We ran r²SCAN on Sr2MnPt4Si3 (strontium manganese platinum silicide) in #115 and found that its E_f is -0.94 eV per atom.
We ran r²SCAN on Li3RuH7 in P42/mnm and found that its E_f is -0.39 eV per atom.
We ran r2SCAN+rVV10 on TlPbBiCl6 (thallium lead bismuth chloride) in #163 and found that its E_f is -1.27 eV per atom.
We ran r2SCAN+rVV10 on CaLa2Te3 (calcium lanthanum telluride) in #164 and found that its E_f is -1.85 eV per atom.
When (H3O)ClO4 in #14 is calculated with r2SCAN+rVV10, the E_f is -0.52 eV per atom. Experimentally, (H3O)ClO4 (orthorhombic, Pnma) has a formation enthalpy of -384.5 kJ/mol (298 K).
We ran r²SCAN on La3Fe8B6 (lanthanum iron boride) in #69 and found that its E_f is -0.15 eV per atom.
We ran r²SCAN on the Ti-Mn-Ir compound Ti3MnIr2 in #123 and found that its E_f is -0.73 eV per atom.
When BaPtCl6 (barium platinum chloride) in #15 is calculated with r2SCAN+rVV10, the E_f is -1.60 eV per atom. As measured, BaPtCl6 (phase not stated) has a formation enthalpy of -286.8 kcal/mol (298 K).
When SrBiMn2O6 (strontium bismuth manganese oxide) in #107 is calculated with r2SCAN+U, the E_f is -2.11 eV per atom.
When LiAcMn2H8 (lithium actinium manganese hydride) in #148 is calculated with r²SCAN, the E_f is -0.32 eV per atom.
We ran r²SCAN on the Ta-V-Fe compound TaVFe2 in #123 and found that its E_f is -0.03 eV per atom.
We ran r²SCAN on ThV2O6(SeO3) in #57 and found that its E_f is -2.53 eV per atom.
When Er3Ni6Ga2 in Im-3m is calculated with r²SCAN, the E_f is -0.58 eV per atom.
We ran r2SCAN+rVV10 on Cs2CdI2Cl2 in #139 and found that its E_f is -1.70 eV per atom.
When CeBiOSe2 in #129 is calculated with r²SCAN, the E_f is -1.89 eV per atom.
When CuAlI2Br2 in #5 is calculated with r2SCAN+rVV10, the E_f is -0.76 eV per atom.
When NaBiMn2Cl8 (sodium bismuth manganese chloride) in #10 is calculated with r2SCAN+U+rVV10, the E_f is -1.52 eV per atom.
When C2H8AsNO3 in #4 is calculated with r2SCAN+rVV10, the E_f is -0.61 eV per atom.
When bcc Th is calculated with r²SCAN, the E_f is 0.16 eV per atom.
We ran r²SCAN on FeNi in Fd-3m and found that its E_f is -0.01 eV per atom.
When Na3NdSm2S6 (sodium neodymium samarium sulfide) in #12 is calculated with r²SCAN, the E_f is -2.10 eV per atom.
When the Y-Au-Bi compound Y2Au2Bi in #127 is calculated with r2SCAN+rVV10, the E_f is -0.88 eV per atom.
When LaCoNiAs2 (lanthanum cobalt nickel arsenide) in #119 is calculated with r²SCAN, the E_f is -0.83 eV per atom.
When the Sr-Pd-In-Ga compound Sr2Pd4InGa3 in #115 is calculated with r²SCAN, the E_f is -0.73 eV per atom.
When NpC (neptunium carbide) in #166 is calculated with r²SCAN, the E_f is -0.19 eV per atom.
When BaAg2Pa2S7 (barium silver protactinium sulfide) in #139 is calculated with r2SCAN+rVV10, the E_f is -1.50 eV per atom.
When the Au-Zn-Bi compound Au6ZnBi in #123 is calculated with r²SCAN, the E_f is 0.02 eV per atom.
When Zr5Co19P12 (zirconium cobalt phosphide) in #189 is calculated with r²SCAN, the E_f is -0.84 eV per atom.
We ran r²SCAN on Ba2SrCrN4 (barium strontium chromium nitride) in #59 and found that its E_f is -0.96 eV per atom.
We ran r²SCAN on Rh3Ge (rhodium germanide) in #140 and found that its E_f is -0.31 eV per atom.
When Hf4CO in #109 is calculated with r²SCAN, the E_f is -1.29 eV per atom.
We ran r²SCAN on the La-Rh-Ir-Au compound La4RhIrAu2 in #10 and found that its E_f is -0.84 eV per atom.